PBEsol gives Cs3KAg2Sb2 [Pm] (remark: doubtful) an electron effective mass of 0.43 m₀.
HSE06 predicts that HgAsOSe [C2] has a theoretical smallest direct gap of 2.188 eV.
HISS predicts that Mg3Sr3As4P2 [P-62m] (remark: doubtful) has a theoretical energy gap of 0.60 eV.
PET-OMat-S (machine-learned potential) predicts that Pt7Au [Fm-3m] has a modulus of rigidity (Hill average) of 44.20 GPa, an E_Hill of 124.7 GPa, an elastic stiffness constant C11 of 265.2 GPa, an elastic stiffness constant C12 of 218.6 GPa, an elastic stiffness constant C44 of 67.71 GPa and a Poisson's ratio (Voigt–Reuss–Hill average) of 0.411.